Simulation summary

compound; case; theory; remark; zero-point correction to the energy of the molecule beside the bond before it reacts (relative to the free gas and the empty glass) [eV]; zero-point correction to the reaction energy (from the free gas and the empty glass) [eV]
amorphous-phase Al3O3N; reaction Al-N + NH3 → Al-NH2 + H-N of one molecule with one Al-N bond, at a representative 1.92 Å Al–N bond, with the attacked Al coordinated by 2 O and 2 N, and the leaving N by 4 Al at 100°, 101° and 113° to that bond; r2SCAN+rVV10; "a learned potential made the glass; other bonds change too; includes a lasting rearrangement of the glass"; 0.21; 0.15